Computed values

rev-vdW-DF2 predicts that a sheet of Mo2SeTe3 (C2/m) (2 layers) has an electron affinity of 4.3 eV.
r²SCAN gives the (11-20) MgLa3Al2 surface (No. 164) (slab thickness = 8.0 Å) a mean distance to the nearest neighbour of 3.217 Å, a distance between the film's outermost nuclei of 5.942 Å and a shortest distance between two atoms of 3.159 Å.
r²SCAN predicts that a Sb-on-S substitution (site 2 of 3) in Pb6S5Te (No. 164) (1 in every 15 substituted) has a lattice constant a of 4.304 Å, a lattice constant c of 21.09 Å, a mean distance from the doped site to its 6 nearest neighbours of 3.101 Å and a change in volume per atom of 0.984 %.
GGA-PBEsol gives a neutral Pt antisite on the Sc site in Sc3PtGa5 (No. 189) (27-atom cell, chemical potentials of the pure elements) a formation energy of 2.0 eV.
PBEsol+DMFT gives a two-dimensional structure of CrGe2F6 (No. 2) (1-layer) a largest lasting moment of a d shell in the paramagnet of 3.936 μB and a largest instantaneous moment of a d shell of 3.960 μB.
DFT-LDA gives a Si-on-As substitution in Al4N2PAs (No. 156) (1 in every 4 substituted) (remark: doubtful: it includes the strain energy of another functional's geometry) a substitution energy of 1.2 eV.
PBEsol+DMFT predicts that a Nb-on-Cu substitution in delafossite LaCuO2 (No. 166) (1 in every 8 substituted) has a largest lasting moment of a d shell in the paramagnet of 1.924 μB and a largest instantaneous moment of a d shell of 2.222 μB.
PET-OMAD-S (machine-learned potential) predicts that SrZn2Al2 (No. 139) (remark: without LO-TO splitting) has a highest zone-center phonon frequency of 255 cm⁻¹.
OFR2 gives Sr5InGa5 (No. 187) a density of states within about 0.4 eV of the Fermi level of 0.546 states/eV per atom.
r²SCAN gives a Se-on-S substitution (site 2 of 10) in AgZn3InS5 (No. 1) (1 in every 20 substituted) a substitution energy of 0.3 eV.
r²SCAN gives the (110) Nb2CrRuN2 surface (No. 99) (slab thickness = 6.4 Å) a surface energy of 2.1 J/m².
GW (G0W0@r2SCAN) gives a neutral S monovacancy (site 2 of 2) in ordered CdS0.6Se0.4 (No. 5) (periodic cell with 30 atoms) a calculated widest gap near the Fermi level of 2.409 eV and a calculated gap between filled and empty levels of 2.409 eV.
HSE gives the (001) surface of Ti4SnTe8 (F-43m) (5.6 Å film) a calculated band gap of 0.4 eV.
DFT-LDA predicts that RuCo (No. 156) has a density of states within about 0.4 eV of the Fermi level of 1.221 states/eV per atom, a spin polarisation near the Fermi level of -4.47 % and a largest spin moment on one atom of 1.342 μB.
HSE gives a thin film exposing the (100) face of barium copper sulfide fluoride (thickness ≈ 8 Å, Br substituted for the outermost F) a calculated band gap of 2.7 eV.
r2SCAN+rVV10 predicts that Zr2CoGe2 (C2/m) has a formation energy of -0.8 eV per atom.
rMS-RPBEl predicts that neutral Li in an interstitial position in ordered Sn0.5Si3.5C (No. 8) (30-atom cell, chemical potentials of the pure elements) (remark: doubtful: it includes the strain energy of another functional's geometry) has a formation energy of 0.4 eV.
HSE predicts that a Ru-on-Ga substitution (site 2 of 3) in In5Ga3P5Sb3 (No. 1) (1 in every 6 substituted) has a calculated gap between filled and empty levels of 0.000 eV.
HSE12 gives a neutral Si antisite on the Ir site in ThIrSi3 (No. 107) (periodic cell with 25 atoms) a density of states within about 0.4 eV of the Fermi level of 0.307 states/eV per atom.
r2SCAN+rVV10 gives LaYPt4Ni6 (No. 71) a net magnetic moment of 0.3 μB per atom.
BEEF-vdW gives an Ir-on-Rh substitution in RhCo2Ni3Al6 (No. 99) (1 in every 4 substituted) a density of states within about 0.4 eV of the Fermi level of 0.441 states/eV per atom, a spin polarisation near the Fermi level of 6.25 % and a largest spin moment on one atom of 0.276 μB.
GGA-PBEsol predicts that the (11-20) surface of MgYAu4Zn2 (R-3m) (4.5 Å film) has a surface energy of 1.1 J/m².
GGA-PBEsol predicts that the (0001) MnPt3 surface (No. 194) (slab thickness = 9.0 Å) has a surface energy of 1.8 J/m².
r²SCAN gives HgIn4P4S (R3m) a hole mass (harmonic mean over directions) of 0.175 m_e.